Computed values

| formula | space group | system | theory | result |
|---|---|---|---|---|
| diopside-type CaMgGe2O6 | - | (110) surface plane, top layer O, then Ca | r²SCAN | energy of filled surface states above the top of the valence band 0.21 eV; azimuthally averaged tensile surface stress 1.5 N/m |
| ZnSn2O5 | Cmcm | (001) surface, ending in half a plane of ZnO over O, from the bulk band edges | HSE06 | E_vac − E_CBM 5.19 eV |
| Ag2GaAlO4 | P-3m1 | silicon at the aluminum position | HSE06 | transition level ε(+1/0) measured from the VBM 2.37 eV; transition level ε(+1/0) measured down from the CBM 0.06 eV |
| Mo2Ir3B5 | Imm2 | (011) surface plane, top layer B, then Ir, B and B | r²SCAN | electron work function 5.38 eV |